Calculations on monoclinic AgInAs₂O₇ [C2/c] with DFT-r2SCAN yield an electrons per atom (filled shells, As 4s) of 0.5, a band centre from the valence band top (filled shells, As 4s) of -9.80 eV, an electrons per atom (filled shells, As 4p) of 1.2, a band centre from the valence band top (filled shells, As 4p) of -5.91 eV, an electrons per atom (filled shells, O 2p) of 4.9 and a band centre from the valence band top (filled shells, O 2p) of -3.64 eV.
With r2SCAN+U+rVV10, we obtain for tetragonal Tl₂CuCdCl₆ [I4/m] an electrons per atom (filled shells, Tl 6s) of 2.0, a band centre from the valence band top (filled shells, Tl 6s) of -2.65 eV, an electrons per atom (filled shells, Tl 6p) of 0.7, an electrons per atom (filled shells, Cu 3d) of 9.3, a band centre from the valence band top (filled shells, Cu 3d) of -3.49 eV and an electrons per atom (filled shells, Cd 4d) of 10.
With DFT-r2SCAN, we obtain for tetragonal ErTiGe [P4/nmm] an electrons per atom (filled shells, Er 5d) of 2.1, a band centre from the Fermi level (filled shells, Er 5d) of -1.99 eV, an electrons per atom (filled shells, Ti 3d) of 2.9, a band centre from the Fermi level (filled shells, Ti 3d) of -1.38 eV, an electrons per atom (filled shells, Ge 4s) of 1.3 and a band centre from the Fermi level (filled shells, Ge 4s) of -8.71 eV.
With DFT-r2SCAN, we obtain for orthorhombic La₃Ni₂Rh₂Ge₄ [Immm] an electrons per atom (filled shells, Ni 3d) of 8.9, a band centre from the Fermi level (filled shells, Ni 3d) of -1.71 eV, an electrons per atom (filled shells, Ge 4s) of 1.4, a band centre from the Fermi level (filled shells, Ge 4s) of -8.84 eV, an electrons per atom (filled shells, Ge 4p) of 2.9 and a band centre from the Fermi level (filled shells, Ge 4p) of -2.85 eV.
Calculations on Hf15In4Al [P4/mmm] with DFT-r2SCAN yield an electrons per atom (filled shells, Al 3p) of 2.4 and a band centre from the Fermi level (filled shells, Al 3p) of -2.63 eV.
Calculations on hexagonal Ir₂Ta₉S₆ [P6̄2m] with DFT-r2SCAN yield an electrons per atom (filled shells, Ir 5d) of 7.7, a band centre from the Fermi level (filled shells, Ir 5d) of -4.20 eV, an electrons per atom (filled shells, Ta 5d) of 4.0, a band centre from the Fermi level (filled shells, Ta 5d) of -3.28 eV, an electrons per atom (filled shells, S 3p) of 4.4 and a band centre from the Fermi level (filled shells, S 3p) of -5.40 eV.
With DFT-r2SCAN, we obtain for Zr2Pt3Al5 [Cmc21] an electrons per atom (filled shells, Zr 4d) of 3.0, a band centre from the Fermi level (filled shells, Zr 4d) of -2.33 eV, an electrons per atom (filled shells, Pt 5d) of 9.0, a band centre from the Fermi level (filled shells, Pt 5d) of -4.34 eV, an electrons per atom (filled shells, Al 3p) of 2.2 and a band centre from the Fermi level (filled shells, Al 3p) of -3.57 eV.
Calculations on LaRhIrSb2 [P4/nmm] with DFT-r2SCAN yield an electrons per atom (filled shells, Ir 5d) of 8.2, a band centre from the Fermi level (filled shells, Ir 5d) of -3.14 eV, an electrons per atom (filled shells, Sb 5s) of 1.5, a band centre from the Fermi level (filled shells, Sb 5s) of -10.36 eV, an electrons per atom (filled shells, Sb 5p) of 3.3 and a band centre from the Fermi level (filled shells, Sb 5p) of -4.07 eV.
Calculations on orthorhombic YTi₂Pt₂In₃ [Amm2] with DFT-r2SCAN yield an electrons per atom (filled shells, Y 4d) of 2.2, a band centre from the Fermi level (filled shells, Y 4d) of -2.93 eV, an electrons per atom (filled shells, Ti 3d) of 2.8, a band centre from the Fermi level (filled shells, Ti 3d) of -2.07 eV, an electrons per atom (filled shells, Pt 5d) of 8.9 and a band centre from the Fermi level (filled shells, Pt 5d) of -4.05 eV.
With r2SCAN+rVV10, we obtain for RbTl2PaCl8 [P2/m] an electrons per atom (filled shells, Rb 4p) of 6.0, a band centre from the valence band top (filled shells, Rb 4p) of -9.36 eV, an electrons per atom (filled shells, Tl 6s) of 1.9, a band centre from the valence band top (filled shells, Tl 6s) of -3.08 eV, an electrons per atom (filled shells, Tl 6p) of 0.7 and an electrons per atom (filled shells, Pa 6d) of 2.5.
Calculations on hexagonal Ti₅P₃ [P6₃/mcm] with DFT-r2SCAN yield an electrons per atom (filled shells, Ti 3d) of 3.1, a band centre from the Fermi level (filled shells, Ti 3d) of -2.11 eV, an electrons per atom (filled shells, P 3p) of 3.8 and a band centre from the Fermi level (filled shells, P 3p) of -4.57 eV.
Calculations on monoclinic ScMg₅ [C2/m] with DFT-r2SCAN yield an electrons per atom (filled shells, Sc 3d) of 2.2 and a band centre from the Fermi level (filled shells, Sc 3d) of -0.98 eV.
Calculations on monoclinic CuScSe₂ [C2/m] with DFT-r2SCAN yield an electrons per atom (filled shells, Cu 3d) of 9.8, a band centre from the valence band top (filled shells, Cu 3d) of -2.35 eV, an electrons per atom (filled shells, Sc 3d) of 1.7, an electrons per atom (filled shells, Se 4p) of 4.8 and a band centre from the valence band top (filled shells, Se 4p) of -3.33 eV.
With DFT-r2SCAN, we obtain for triclinic Ba₂PbOsO₆ [P1̄] an electrons per atom (filled shells, Os 5d) of 5.0, a band centre from the Fermi level (filled shells, Os 5d) of -5.13 eV, an electrons per atom (filled shells, O 2p) of 5.0 and a band centre from the Fermi level (filled shells, O 2p) of -3.43 eV.
With DFT-r2SCAN, we obtain for orthorhombic Li₂HfSe₂S [Immm] an electrons per atom (filled shells, Hf 5d) of 2.6, an electrons per atom (filled shells, Se 4p) of 4.8, a band centre from the valence band top (filled shells, Se 4p) of -2.25 eV, an electrons per atom (filled shells, S 3p) of 5.0 and a band centre from the valence band top (filled shells, S 3p) of -2.73 eV.
With DFT-r2SCAN, we obtain for tetragonal YRhAu₂ [P4/mmm] an electrons per atom (filled shells, Y 4d) of 2.1, a band centre from the Fermi level (filled shells, Y 4d) of -3.61 eV, an electrons per atom (filled shells, Rh 4d) of 8.5, a band centre from the Fermi level (filled shells, Rh 4d) of -2.16 eV, an electrons per atom (filled shells, Au 5d) of 9.6 and a band centre from the Fermi level (filled shells, Au 5d) of -5.22 eV.
With DFT-r2SCAN, we obtain for BaAgCd2 [Cmcm] an electrons per atom (filled shells, Ba 5p) of 6.0, a band centre from the Fermi level (filled shells, Ba 5p) of -14.11 eV, an electrons per atom (filled shells, Ag 4d) of 9.9, a band centre from the Fermi level (filled shells, Ag 4d) of -5.11 eV, an electrons per atom (filled shells, Cd 4d) of 10 and a band centre from the Fermi level (filled shells, Cd 4d) of -9.03 eV.
With DFT-r2SCAN, we obtain for monoclinic CuNiTe₄ [C2/m] an electrons per atom (filled shells, Te 5p) of 4.2 and a band centre from the Fermi level (filled shells, Te 5p) of -3.45 eV.
With DFT-r2SCAN, we obtain for orthorhombic Mo₂Co₆P₃ [Pmmn] an electrons per atom (filled shells, Mo 4d) of 5.5, a band centre from the Fermi level (filled shells, Mo 4d) of -3.18 eV, an electrons per atom (filled shells, Co 3d) of 7.8, a band centre from the Fermi level (filled shells, Co 3d) of -2.47 eV, an electrons per atom (filled shells, P 3p) of 3.7 and a band centre from the Fermi level (filled shells, P 3p) of -5.93 eV.
Calculations on Y2In3Ga3 [Pmmm] with DFT-r2SCAN yield an electrons per atom (filled shells, Y 4d) of 2.4, a band centre from the Fermi level (filled shells, Y 4d) of -2.41 eV, an electrons per atom (filled shells, In 5s) of 1.1, a band centre from the Fermi level (filled shells, In 5s) of -5.66 eV, an electrons per atom (filled shells, In 5p) of 1.9 and a band centre from the Fermi level (filled shells, In 5p) of -3.35 eV.
With r2SCAN+rVV10, we obtain for CsKSnI4 [I4mm] an electrons per atom (filled shells, Cs 5p) of 6.0, a band centre from the valence band top (filled shells, Cs 5p) of -8.96 eV, an electrons per atom (filled shells, K 3p) of 6.0, a band centre from the valence band top (filled shells, K 3p) of -14.81 eV, an electrons per atom (filled shells, Sn 5s) of 1.9 and a band centre from the valence band top (filled shells, Sn 5s) of -6.15 eV.
With DFT-r2SCAN, we obtain for cubic ZrAl₇ [Fm3̄m] an electrons per atom (filled shells, Zr 4d) of 3.5, a band centre from the Fermi level (filled shells, Zr 4d) of -2.53 eV, an electrons per atom (filled shells, Al 3p) of 2.0 and a band centre from the Fermi level (filled shells, Al 3p) of -4.15 eV.
Calculations on tetragonal Ca₈AuP₅ [I4̄] with DFT-r2SCAN yield an electrons per atom (filled shells, Au 5d) of 9.9, a band centre from the valence band top (filled shells, Au 5d) of -4.16 eV, an electrons per atom (filled shells, P 3p) of 4.9 and a band centre from the valence band top (filled shells, P 3p) of -1.16 eV.
With DFT-r2SCAN, we obtain for tetragonal Ba₄HfNb₉O₁₈ [P4/mmm] an electrons per atom (filled shells, Ba 5p) of 5.9, a band centre from the Fermi level (filled shells, Ba 5p) of -13.57 eV, an electrons per atom (filled shells, Hf 5d) of 1.7, a band centre from the Fermi level (filled shells, Hf 5d) of -5.37 eV, an electrons per atom (filled shells, Nb 4d) of 3.3 and a band centre from the Fermi level (filled shells, Nb 4d) of -3.76 eV.
With DFT-r2SCAN, we obtain for LaPd2Si [Pnma] an electrons per atom (filled shells, Si 3p) of 2.9 and a band centre from the Fermi level (filled shells, Si 3p) of -3.23 eV.
With DFT-r2SCAN, we obtain for rhombohedral SrIn₂SnO₆ [R3] an electrons per atom (filled shells, In 5s) of 0.6, a band centre from the valence band top (filled shells, In 5s) of -4.59 eV, an electrons per atom (filled shells, In 5p) of 0.7, a band centre from the valence band top (filled shells, In 5p) of -2.61 eV, an electrons per atom (filled shells, Sn 5s) of 0.7 and a band centre from the valence band top (filled shells, Sn 5s) of -5.73 eV.
Calculations on Sc3RhGaAl2Sn2 [Amm2] with DFT-r2SCAN yield an electrons per atom (filled shells, Ga 4p) of 2.4, a band centre from the Fermi level (filled shells, Ga 4p) of -3.74 eV, an electrons per atom (filled shells, Al 3p) of 2.3, a band centre from the Fermi level (filled shells, Al 3p) of -3.83 eV, an electrons per atom (filled shells, Sn 5s) of 1.3 and a band centre from the Fermi level (filled shells, Sn 5s) of -8.37 eV.
With r2SCAN+U, we obtain for Rb3HgNi2F9 [P-3m1] an electrons per atom (filled shells, F 2p) of 5.8 and a band centre from the valence band top (filled shells, F 2p) of -2.39 eV.
Calculations on cubic VCoCuAl [F4̄3m] with DFT-r2SCAN yield an electrons per atom (filled shells, Al 3p) of 2.8 and a band centre from the Fermi level (filled shells, Al 3p) of -3.82 eV.
Calculations on monoclinic potassium hydrogen phosphoramidate (KPO₃NH₃) [P2₁/c] with DFT-r2SCAN yield an electrons per atom (filled shells, K 3p) of 6.0, a band centre from the valence band top (filled shells, K 3p) of -10.99 eV, an electrons per atom (filled shells, P 3p) of 1.2, a band centre from the valence band top (filled shells, P 3p) of -4.65 eV, an electrons per atom (filled shells, O 2p) of 5.1 and a band centre from the valence band top (filled shells, O 2p) of -1.99 eV.
Calculations on tetragonal CePdCuGe₂ [I4̄m2] with DFT-r2SCAN yield an electrons per atom (filled shells, Ce 5d) of 2.2, a band centre from the Fermi level (filled shells, Ce 5d) of -2.54 eV, an electrons per atom (filled shells, Ce 4f) of 1.1, a band centre from the Fermi level (filled shells, Ce 4f) of -0.43 eV, an electrons per atom (filled shells, Pd 4d) of 9.3 and a band centre from the Fermi level (filled shells, Pd 4d) of -3.54 eV.
With DFT-r2SCAN, we obtain for hexagonal MnIrSi [P6̄2m] an electrons per atom (filled shells, Mn 3d) of 5.6, a band centre from the Fermi level (filled shells, Mn 3d) of -3.14 eV, an electrons per atom (filled shells, Ir 5d) of 8.2, a band centre from the Fermi level (filled shells, Ir 5d) of -3.61 eV, an electrons per atom (filled shells, Si 3p) of 3.1 and a band centre from the Fermi level (filled shells, Si 3p) of -4.60 eV.